DFT results

CaSn₂O₃ (Pnma, #62), 2D sheet, 2-layer-thick film | HISS | theoretical smallest valence-to-conduction band gap at the same k-point 2.744 eV
CsLaTe₂(112̄0) surface (R3m, #160), 4.7 Å slab | HISS | theoretical smallest valence-to-conduction band gap at the same k-point 3.270 eV
Pb₂CdS₃(100) surface (Imm2, #44), 4.2 Å slab | HISS | theoretical smallest valence-to-conduction band gap at the same k-point 2.881 eV
AgAs₂ (P2₁/c, #14) | TASK | theoretical smallest valence-to-conduction band gap at the same k-point 1.145 eV